Au2CuPS4 (I-4) by SCAN+rVV10 -> calculated smallest valence-to-conduction band gap at the same k-point 0.725 eV